Calculated properties

Q: What does DFT-LDA give for tetragonal TaNbAs2O10 (#99) (remark: doubtful: the cell and its end members may not have kept one structure)?
A: The mixing energy relative to NbAsO5 and TaAsO5 in the P4/nmm structure is 0.207 meV atom⁻¹.

When bulk HfS2 (P-3m1) is measured, the band gap is 2.0 eV (indirect).
Task: estimate the PBE0@PBE result for the (110) face of tetragonal HfS2 (hafnium sulfide) (#122) (5.8-Å-thick slab) (remark: doubtful: the cells may differ in a second way, such as a distortion that only some of them made, so their differences needn't come from the stated change).
Answer: calculated band-gap energy 3.61 eV

Q: What does GGA-PBE give for the (100) face of orthorhombic WMoC2 (tungsten molybdenum carbide) (#44) (8.8-Å-thick slab)?
A: The mean nearest-neighbour distance is 2.132 Å, the separation of the film's two opposite outermost atomic planes is 7.122 Å and the separation of the closest pair of atoms is 2.034 Å.

Task: estimate the GGA-PBE result for Ge2Sb2Se2S3 (Cm) (remark: doubtful: the gap is so narrow that the bands may be inverted).
Answer: conduction-band effective mass 0.12 m_0

Task: estimate the DFT-LDA result for a (110) film of intermetallic CuAl (t ≈ 10 Å, outermost Al atoms replaced with Sn).
Answer: density of states N(E) averaged over approximately E_F ± 0.2 eV 0.301 states/eV per atom

Q: What does GGA-PBE give for the (110) face of L10 NiZn (7.7-Å-thick slab)?
A: The vacuum work function is 4.48 eV.

Q: What does r2SCAN meta-GGA give for monoclinic intermetallic PtNiCu2 (#8)?
A: The calculated band-gap energy is 0.00 eV.

Task: estimate the PBE+D3(BJ) result for a neutral gallium vacancy defect (Vac_Ga) (site 4 of 7) in trigonal InGa7Se8 (indium gallium selenide) (#156) (48 atoms/cell) (remark: doubtful).
Answer: M_tot per cell 0.141 μB and largest on-site spin moment 0.006 μB